Simulation summary

Cu2HfS3 (C2/m) by PET-MAD-S 1.6+D3(BJ) (machine-learned potential) → B$_{0}$ 60 GPa
orthorhombic CuMgCa (#57) by DFT-PBEsol → B$_{0}$ 42 GPa
rhombohedral Cu$_{3}$CaSi$_{3}$GeO$_{12}$ (#148) by hybrid DFT (HSE06) → B$_{0}$ 267 GPa
orthorhombic Pt$_{4}$W$_{3}$Mo (#42) by PET-OMAD-S (machine-learned potential) → B$_{0}$ 302 GPa
trigonal ZrHfCN (#156) by PET-OMat-S (machine-learned potential) → B$_{0}$ 229 GPa
tetragonal FeRuLaSi$_{2}$ (#119) by DFT-PBEsol → B$_{0}$ 131 GPa
monoclinic Al$_{2}$Pd$_{5}$ (#15) by EAM (force field) → B$_{0}$ 141 GPa
monoclinic Zn$_{3}$CdS$_{2}$Se$_{2}$ (#8) by PET-OMat-S (machine-learned potential) → B$_{0}$ 57 GPa
trigonal RhCsSe$_{2}$ (#164) by SevenNet-0 (machine-learned potential) → B$_{0}$ 50 GPa
MgZrAg (P4/nmm) by DFT-PBEsol → B$_{0}$ 74 GPa
orthorhombic NiRh$_{2}$Cs$_{2}$S$_{4}$ (#69) by DFT-PBEsol → B$_{0}$ 24 GPa
Hf4Si3Ge (Pm-3m) by PET-OMAD-S (machine-learned potential) → B$_{0}$ 122 GPa